Calculated properties

When Br$_{4}$GeSr$_{4}$ (P$\bar{4}$3m, no. 215) (cell parameters taken from Ca$_{4}$GeBr$_{4}$) is calculated with DFT (PBEsol), the average nearest-neighbour interatomic distance is 2.911 Å and the mean distance d$_{avg}$ of the 5 nearest atoms from the Sr site is 2.946 Å.
When AlB$_{5}$N$_{3}$Sb$_{3}$ (C2, no. 5) is calculated with HSE06@PBE, the calculated lowest direct bandgap is 1.450 eV.
When O$_{3}$SnZn$_{2}$ (Imm2, no. 44) is calculated with DFT (PBE), the volume per atom is 14.5 A^3/atom.
When Cd$_{3}$Se$_{2}$Te$_{2}$Zn (Cm, no. 8) (-2% uniaxial deformation along [001]) is calculated with DFT (PBE), the conduction-band effective mass is 0.05 m_e.
When CdHgS$_{4}$Zn$_{2}$ (P3m1, no. 156) ((10$\bar{1}$0) in-plane biaxial strain of +2%) is calculated with Stillinger-Weber (force field), the volume per atom is 22.8 A^3/atom.
When GeSiSn$_{2}$ (Pmm2, no. 25) ((100) in-plane biaxial strain of +0.75%) is calculated with PET-OMAD-S (machine-learned potential), the volume per atom is 27.8 A^3/atom.
We ran DFT (r2SCAN) on Ag$_{3}$O$_{4}$V (C2/c, no. 15) (remark: doubtful) and found that its conduction-band effective mass is 1.68 m_e.
We ran rev-vdW-DF2 on Se$_{4}$SnW (Pmn2$_{1}$, no. 31) (2 GPa) and found that its volume per atom is 23.3 A^3/atom.
When AlBiO$_{3}$ (R$\bar{3}$c, no. 167) (2 GPa) is calculated with PET-MAD-S 1.6 (machine-learned potential), the volume per atom is 10.6 A^3/atom.
We ran revPBE on Ta3NbS10 (Pmm2) and found that its volume per atom is 24.9 A^3/atom.
When L12 Au$_{3}$Ni (Pm$\bar{3}$m, no. 221) (+3% uniaxial deformation along [110]) is calculated with SCAN (remark: doubtful), the density of states within about 0.2 eV of the Fermi energy is 0.613 states/eV per atom and the mean Fermi velocity ⟨v$_{F}$⟩ is 5.191 10⁵ m/s.
We ran DFT (PBEsol) on Ba$_{2}$HfO$_{12}$Sc$_{4}$Zr (Pm, no. 6) and found that its conduction-band effective mass is 1.38 m_e.